Q: What does HSE06 give for Cu4ScInAl2S4Se4 in C2, No. 5 (+1% equibiaxial strain in (100))?
A: The calculated band gap is 2.10 eV.

Task: estimate the PBEsol result for CuAgCdSiSe2Te2 in Aem2, No. 39.
Answer: total-energy difference E − E(ordered C2) 5.697 meV/atom

Q: What does r2SCAN give for WNiCu in Cmmm, No. 65?
A: The calculated density is 13.37 g/cc, the average nearest-neighbor distance is 2.536 Å, the lattice parameter a is 3.570 Å, the b-axis lattice constant is 11.12 Å, the c-axis lattice parameter is 3.831 Å and the ⟨d⟩ from the Cu site to its 13 NNs is 2.701 Å.

Experimentally, CuInO2 (R-3m) has a = 3.292, c = 17.388 Å (delafossite).
Q: What does PBEsol give for delafossite CuInO2 in R-3m?
A: The lattice parameter a is 3.310 Å, the c-axis lattice parameter is 17.31 Å, the calculated density is 6.380 g/cc and the average nearest-neighbor distance is 1.915 Å.

Task: estimate the HSE06 result for AgPd2Zn in Fm-3m, No. 225.
Answer: calculated band gap 0.00 eV

Q: What does r2SCAN give for Au4Ga3P3 in P3m1, No. 156?
A: The calculated density is 9.612 g/cc, the average nearest-neighbor distance is 2.569 Å, the lattice parameter a is 4.160 Å, the c-axis lattice parameter is 12.56 Å and the avg. 1NN shell distance (P site) is 2.899 Å.

Task: estimate the HSE06 result for La2CoCuO6 in R-3, No. 148.
Answer: max. atomic spin moment m_s 0.942 Bohr magnetons

Task: estimate the MACE-MPA-0 (machine-learned potential) result for MnAl in P4/mmm, No. 123.
Answer: cell volume per atom 13.3 A^3/atom

Q: What does r2SCAN give for LaSb2 in Cmmm, No. 65?
A: The near-Fermi-level density of states (DOS, window half-width ≈ 0.2 eV) is 0.489 states/eV per atom.

Task: estimate the LDA result for Li2InScSSe3 in P1, No. 1.
Answer: conduction-band effective mass 0.80 m0

Task: estimate the CAM-B3LYP result for MnRe2O8 in P-3m1, No. 164 (+1% equibiaxial strain in (0001)) (remark: not the ground state).
Answer: magnetic moment 0.45 μB per atom

Q: What does PET-OMat-S (machine-learned potential) give for Co2CuIn2 in I4/mmm, No. 139?
A: The lowest zone-centre optic mode frequency (negative when imaginary) is 83.17 1/cm.

Q: What does LDA give for Sr2CoH5 in I4mm (on the lattice of Sr2IrH5)?
A: The calculated band gap is 0.34 eV.

Task: estimate the r2SCAN result for MnFe4Pt3Pd4 in Pmmm, No. 47 (remark: not the ground state).
Answer: near-Fermi-level density of states (DOS, window half-width ≈ 0.4 eV) 0.640 states/eV per atom, spin polarization near the Fermi level -53.31 %, shear modulus (VRH average) 70.30 GPa, Young's modulus (Voigt–Reuss–Hill average) 187.7 GPa, max. atomic spin moment m_s 4.114 Bohr magnetons and isotropic Poisson ratio (VRH) 0.335

Q: What does LDA give for TaSeS in R-3m?
A: The near-Fermi-level density of states (DOS, window half-width ≈ 0.2 eV) is 0.573 states/eV per atom.

Q: What does mBEEF give for ZnHg2SSe2 in Cmc21, No. 36?
A: The conduction-band effective mass is 0.04 m0.

Q: What does EAM (force field) give for TiWCo9Cu in R3m, No. 160 (uniaxially strained by +1.5% along [1-100])?
A: The cell volume per atom is 12.1 A^3/atom.

Task: estimate the PBEsol result for CsSiH in P21/m, No. 11.
Answer: bulk modulus B_0 15 GPa

Q: What does PBEsol give for CaY2O4 in Fd-3m (on the lattice of CaLa2O4)?
A: The shear modulus (VRH average) is 43.43 GPa, the Young's modulus (Voigt–Reuss–Hill average) is 103.6 GPa, the elastic tensor component C11 is 104.4 GPa, the elastic tensor component C12 is 31.95 GPa and the elastic tensor component C44 is 49.05 GPa.

Task: estimate the r2SCAN result for CSe2 in Cmce, No. 64 (remark: doubtful).
Answer: conduction-band effective mass 1.62 m0

Task: estimate the mBJ result for Na3CrH6 in C2/m, No. 12.
Answer: magnetic moment 0.30 μB per atom

Q: What does PBEsol give for ZnSiPBi in Cc?
A: The lowest zone-centre optic mode frequency (negative when imaginary) is 47.44 1/cm.

Task: estimate the PBEsol result for PuB2C in R-3m (+4.5% biaxial strain in the (10-10) plane, other dimensions held).
Answer: average nearest-neighbor distance 1.762 Å, d_min(B–first shell) 1.496 Å and maximum first-shell B–neighbour separation r_max 1.524 Å

Q: What does MS1 give for beta-HgS in F-43m, No. 216 (+1.5% equibiaxial strain in (001))?
A: The strain energy is 1.416 meV/atom and the mean in-plane stress (negative in compression) is 0.635 GPa.

Q: What does PET-MAD-S 1.6 (machine-learned potential) give for LiAgScAlSe4 in Ama2?
A: The bulk modulus B_0 is 39 GPa.

Task: estimate the HSE06+D3 result for CO2 phase III.
Answer: calculated E_g^dir 8.762 eV and hole conductivity effective mass (directional harmonic mean) 2.992 m0

Task: estimate the PBEsol result for Rb2K2ZnP2 in R-3m (remark: without LO-TO splitting).
Answer: top zone-centre optical mode 408 1/cm

Q: What does r2SCAN give for BaSrMg5Hg5 in Pmmm, No. 47?
A: The cell volume per atom is 25.9 A^3/atom.

Q: What does LAK give for YSc2Ga2N5 in R3m, No. 160?
A: The formation enthalpy is -1.20 eV per atom.

Task: estimate the PBEsol result for Mg2HgZn2Se5 in I-4m2, No. 119.
Answer: cell volume per atom 25.1 A^3/atom

Q: What does HSE06 give for Co3Ni5 in I-4m2, No. 119?
A: The formation enthalpy is -0.14 eV per atom.

Q: What does HSE06+D3 give for C6H3Cl3 in C2/c, No. 15 (under 2 GPa pressure)?
A: The cell volume per atom is 13.0 A^3/atom.